Simulation summary

monoclinic VCuTl₂Se₄(20-1) (C2) by r2SCAN+rVV10 => E_surf 0.2 J m-2
monoclinic Al₂AgNaO₄(010) (Pc) by r²SCAN => E_surf 1.3 J m-2
Na14Li (I4/m), (101) surface by r²SCAN => E_surf 0.3 J m-2
rhombohedral Re₄W₃Ta₂Ti(11-20) (R-3m) by r²SCAN => E_surf 3.4 J m-2